DFT results

- (201) carbon dioxide surface (space group Pa-3, No. 205): r2SCAN+rVV10 E_surf 0.15 J/m²
- (10-1) Gd2CoIrB4 surface (space group P21/m, No. 11): r2SCAN+rVV10 E_surf 2.12 J/m²
- (21-30) Ba3P surface (space group P63/mcm, No. 193): r2SCAN+rVV10 E_surf 0.29 J/m²
- (10-11) α-IrSn4 surface: r2SCAN meta-GGA E_surf 0.68 J/m²
- (10-10) Zr5Al3C surface (space group P63/mcm, No. 193): r2SCAN meta-GGA E_surf 1.70 J/m²
- (10-1) Tl2Ag2HgZn3As4Se12 surface (space group P1, No. 1): r2SCAN meta-GGA E_surf 0.23 J/m²
- (01-12) Ba6N2Se3 surface (space group R-3c, No. 167): r2SCAN meta-GGA (remark: may be polar) E_surf 0.56 J/m²
- Zn2PI (space group I-42d), (110) surface: r2SCAN+rVV10 E_surf 0.55 J/m²
- (100) Cs2Rb2TiO4 surface (space group P-1, No. 2): r2SCAN meta-GGA E_surf 0.27 J/m²
- MgAl2Te4 (space group I-4), (211) surface: r2SCAN meta-GGA E_surf 0.45 J/m²
- hexagonal Pd2Ge (space group P-62m), (11-21) surface: r2SCAN meta-GGA E_surf 1.27 J/m²
- (100) ferroelectric orthorhombic hafnium oxide surface: r2SCAN meta-GGA E_surf 1.70 J/m²